Computed values

- ZrVMo2 in P2/m: GGA-PBE density of states within about 0.2 eV of the Fermi level 1.176 states/eV per atom, mean Fermi velocity 3.806 10⁵ m/s
- AgAu2 in Immm, (001) biaxial strain, ε = -4.5%: revPBE density of states within about 0.2 eV of the Fermi level 0.287 states/eV per atom
- KGeAsI2 in P-6m2, at 1.5 GPa: r²SCAN density of states within about 0.2 eV of the Fermi level 1.096 states/eV per atom
- L12 PdPt3, +3.6% shear, axes [110] and [001]: r²SCAN density of states within about 0.2 eV of the Fermi level 1.699 states/eV per atom, energy relative to the unstrained cell 4.462 meV/atom, shear stress 2.652 GPa
- PtNbS2Se2 in P3m1: PBE+D3(BJ) density of states within about 0.2 eV of the Fermi level 0.617 states/eV per atom
- Ag2CuSn in P21/m, (001) in-plane biaxial strain of +3%, no out-of-plane cell relaxation: GGA-PBEsol density of states within about 0.2 eV of the Fermi level 0.266 states/eV per atom, energy relative to the unstrained cell 19.31 meV/atom, mean in-plane stress, positive in tension 5.665 GPa
- W3GeSi5 in Fmm2, at 16 GPa: GGA-PBE density of states within about 0.2 eV of the Fermi level 0.088 states/eV per atom
- B2 IrAl in Pm-3m: GGA-PBE (remark: doubtful) density of states within about 0.2 eV of the Fermi level 0.252 states/eV per atom
- MoCo in P-6m2, with the lattice vectors of MoRu: r²SCAN density of states within about 0.2 eV of the Fermi level 1.128 states/eV per atom, mean Fermi velocity 3.498 10⁵ m/s, spin polarisation near the Fermi level -20.76 %, largest spin moment on one atom 1.531 μB
- AgZr2 in I4/mmm: LDA density of states within about 0.2 eV of the Fermi level 0.645 states/eV per atom, mean Fermi velocity 4.052 10⁵ m/s
- ZrTa4C5 in R-3m, (0001) biaxial strain, ε = -1.5%: GGA-PBEsol density of states within about 0.2 eV of the Fermi level 0.282 states/eV per atom, energy relative to the unstrained cell 10.06 meV/atom, mean in-plane stress, positive in tension -9.477 GPa
- Ti2SiGe in Pmmm, (001) biaxial strain, ε = -0.5%: rev-vdW-DF2 density of states within about 0.2 eV of the Fermi level 0.599 states/eV per atom, energy relative to the unstrained cell 0.515 meV/atom, mean in-plane stress, positive in tension -1.142 GPa